Computed values

Compound; System; Theory; Distance from Y to O (the 3 nearest O) [Å]; Stretching force constant between Y and O (the 3 nearest O) [eV/Å²]; Distance from Y to O (the 4th to 6th nearest O) [Å]; Stretching force constant between Y and O (the 4th to 6th nearest O) [eV/Å²]
corundum-type gallium oxide; yttrium replacing gallium (YGa), electrically neutral; HSE06; 2.10; 11.1; 2.28; 3.7